Si(100)-(2×1), with one NH2 and one H on each dimer, and every NH2 on the same side of the row, S atom (in F4S, which has no bond to the surface; bonded to 4 F) of reacted SF6 (split into F4S (with no bond to the surface) and 2 × F (on Si)), coverage 0.85 per nm²; HSE06 ΔSCF on r2SCAN+rVV10 geometries (remark: its lab check passed, but had no case like this; other products may be lower; less sure, as electrons probably drifted into a level that the hole pulls down; a charge-transfer final state, so the main line may lie higher); BE(S 2p3/2) relative to E_vac of the surface prior to adsorption (single-line experimental calibration) 174.55 eV